formula; system; theory; remark; result
V_O with 2 added H near the a-HfO₂/a-Al₂O₃ interface; within non-crystalline Al₂O₃, 0.1 Å from interface no. 1; HISS; "one site in one model; the defect moves or rebonds away from this site; a lower structure may be missing; the passivant doesn't stay bonded at the defect; its depth differs with its charge; not checked against measurements"; passivation reaction energy (negative if exothermic) exchanging atoms with H2 molecules (Fermi level at mid-gap of amorphous HfO2) -0.20 eV
V_Ga near the interface of SiO₂ on the polar faces of Al₀.₂₅Ga₀.₇₅N; 3.9 Å inside Al₀.₂₅Ga₀.₇₅N from its N-polar (000-1) interface with SiO₂ (interface 2), bonded to 4 N; HSE06; "one site in one model; this method missed its lab check"; isotropic N-14 hyperfine coupling of the atom with the most spin (charge state -1) 18.5 MHz